DFT results

PBE+U predicts that CdCoF₇Li₂ (space group Ima2) has a lattice constant a of 11.25 Å, a lattice constant b of 6.505 Å and a lattice constant c of 7.734 Å.

r²SCAN gives Pb₆S₅Se (space group P2/m) a lattice constant a of 7.356 Å, a lattice constant b of 4.248 Å, a lattice constant c of 10.41 Å, a density of 7.568 g/cm³, a mean distance to the nearest neighbour of 2.991 Å and a β of the conventional cell of 90.01 °.

In experiments on HfO2 (phase not stated), the density is 10.2 g/cm³. GGA-PBEsol gives rutile HfO2 (space group P42/mnm) a lattice constant a of 4.839 Å, a lattice constant c of 3.215 Å, a density of 9.286 g/cm³ and a mean distance to the nearest neighbour of 2.087 Å.

GGA-PBE gives Ge₂NiPt₃Si₂ (space group Pm) (+3.6% [010] uniaxial strain) a lattice constant a of 5.571 Å, a lattice constant b of 3.739 Å, a lattice constant c of 5.965 Å, a density of 11.30 g/cm³, a mean distance to the nearest neighbour of 2.424 Å and a shortest distance from Ni to its first shell of neighbours of 2.428 Å.

GGA-PBEsol predicts that CoNi2Cu2 (space group R-3m) (-1% biaxial strain in the (0001) plane) has a lattice constant a of 2.447 Å, a lattice constant c of 30.62 Å, a density of 9.521 g/cm³, a mean distance to the nearest neighbour of 2.440 Å, a shortest distance from Cu to its first shell of neighbours of 2.447 Å and a longest distance from Cu to its first shell of neighbours of 2.533 Å.

r²SCAN gives Zr3Ti3C2N4 (space group Cm) (+1% uniaxial strain along [010]) a lattice constant a of 16.34 Å, a lattice constant b of 3.187 Å, a lattice constant c of 5.464 Å, a density of 6.159 g/cm³, a mean distance to the nearest neighbour of 2.184 Å and a shortest distance from C to its first shell of neighbours of 2.165 Å.

GGA-PBE predicts that As₂GaIn (space group R3̄m) has a lattice constant a of 3.945 Å, a lattice constant c of 19.29 Å, a density of 6.409 g/cm³, a mean distance to the nearest neighbour of 2.748 Å, a shortest distance from As to its first shell of neighbours of 2.705 Å and a longest distance from As to its first shell of neighbours of 2.875 Å.

GGA-PBEsol predicts that AuBi₂NiSn₆ (space group C2) (biaxial ε∥ = -1.5%, (010) plane) has a lattice constant a of 6.388 Å, a lattice constant b of 11.92 Å, a lattice constant c of 6.369 Å, a density of 9.493 g/cm³, a mean distance to the nearest neighbour of 2.726 Å and a shortest distance from Ni to its first shell of neighbours of 2.650 Å.